Calculated properties

We ran RPBE//rev-vdW-DF2 on Ru(CH2CHCHCH) adsorbed on Ru(10-15) (remark: the same calculation in rev-vdW-DF2 missed its lab check) and found that its ΔEf (vs. Ru(s), CH4(g), H2(g)) is 3.91 eV.
We ran B2GP-PLYP-D3(BJ)//ωB97X-D3(BJ) on the gas-phase ion-pair formation e⁻ + CrO2Cl → CrO2⁺ + Cl⁻ + e⁻ (remark: not checked against measurements; the double hybrid and the other functionals disagree; spin-contaminated) and found that its 0 K thermochemical threshold energy is 7.25 eV.
When the reaction SiC* → C* + Si* on Co/Si-terminated CoSi(100) is calculated with r2SCAN+rVV10//rev-vdW-DF2 (remark: the same calculation in rev-vdW-DF2 missed its lab check; the slab's lower magnetic state isn't used), the activation energy from the adsorbed reactant is 1.05 eV.
When the gas-phase reaction In(OMe)3 → In(OMe)2 + OMe is calculated with ωB97M-V//PBE0-D3(BJ) (remark: not checked against measurements), the bond strength as the dissociation enthalpy at T = 298 K is 273.2 kJ/mol, the ΔG (298 K, 1 bar) is 225 kJ/mol, the ΔG (500 K, 1 bar) is 189 kJ/mol and the ΔG (700 K, 1 bar) is 153 kJ/mol.
When one Al atom on free-standing monolayer 1T-PtSe2 with one Se vacancy in the upper face (where it lands from above, in a periodic sheet of 47 atoms) is calculated with r2SCAN+rVV10, the highest occupied level relative to vacuum on the atom side is -5.23 eV and the E_LUMO vs. vacuum level on the side with the atom is -5.17 eV.
When an In atom (bonded to 6 O; to 5 O without the defect; 2.45 Å from the defect) at interstitial H (charge -1; as a hydroxyl; nearest metals Ga at 2.4 Å, In at 2.4 Å, In at 2.7 Å, Ga at 2.9 Å and In at 2.9 Å) in amorphous In-Ga-Zn oxide (In:Ga:Zn = 5:1:3) is calculated with HSE06 on r2SCAN geometries (remark: such values missed their lab check, which had only other elements; a learned potential made the glass; the structure isn't a minimum in HSE06; metals trap two of the electrons, and in HSE06 such forms are almost never as stable as charge +1; includes a lasting rearrangement of the glass), the ¹¹⁵In NQCC (C_Q) is -134 MHz.
When an O atom (bonded to 2 In and 1 Ga; to 2 In, 1 Ga and 1 Zn without the defect; 3.18 Å from the defect) at an O vacancy holding two H (charge 0; as two H on metals; the missing O was bonded to 1 In and 3 Zn; nearest metals Zn at 1.9 Å, In at 2.0 Å, Zn at 2.1 Å, Zn at 2.9 Å and Zn at 3.1 Å) in low-density amorphous InGaZnO4 (4.75 g/cm³) is calculated with DFT (r2SCAN) (remark: such values missed their lab check; a learned potential made the glass), the NQCC C_Q for ¹⁷O is 4.89 MHz and the EFG tensor asymmetry is 0.37.
We ran rev-vdW-DF2//r2SCAN+rVV10 on CH2F2 adsorbed on Si(100)-(2×1), with one OH and one H on each dimer, and every OH on the same side of the row (coverage 0.85 per nm², intact) (remark: not checked against measurements) and found that its electronic adsorption energy ΔE_ads, exothermic negative is -0.28 eV.
We ran rev-vdW-DF2 on SiBrCl2 on Si-terminated hexagonal MoSi2(10-11) and found that its q_Bader(ads) is -0.26 e, its work-function difference between the surface with and without the adsorbate, one adsorbate per 1.07 nm² is 0.31 eV and its highest adsorbate normal-mode frequency (harmonic approximation) is 511 cm-1.
We ran hybrid DFT (HSE06) on molybdenum at an interstitial site (Mo_i) in monoclinic hafnium oxide (spin-polarized, total moment 2 μB at charge state +2 and 1 μB at charge state +1, not the lowest-energy structure but a metastable one at charge state +1) (remark: the host also self-traps holes; such barriers missed their lab check, and real ones can be far lower) and found that its hole capture barrier Eb (classical, CCD, initial charge state q = +1) is 2.02 eV and its Marcus hole-capture barrier, q = +1 is 2.01 eV.
When F⁻ attack on a Sn(OH)3-OSn(OH)3 cluster representing SnO2 with Sn–O bond rupture in aqueous medium (6 additional explicit water molecules, 1 M etchant, pathway in which the metal first binds the incoming group) is calculated with B3LYP-D4/C-PCM (remark: this method missed its lab check; rough, as its top isn't a saddle; a lower path may exist; the metal has fewer neighbors than in many solids, so may react far more easily than its film; the metal may hold too few waters; ωB97M-V's barriers on metals are below measured ones; forms with a further bridge, which can be much lower, were left out), the increase in Gibbs energy at 25 °C across the pair of points setting the barrier in ωB97M-V is 70.5 kJ/mol.
We ran DD-PBE0 on r2SCAN geometries on an extra Ru atom in organosilicate glass (SiCOH) with two methyl groups to three Si (charge +2, Fermi level at mid-gap, mean over cells' lowest sites) (remark: not checked against measurements; the glass is a bond-switching model) and found that its solution energy relative to a free Ru atom is 0.06 eV.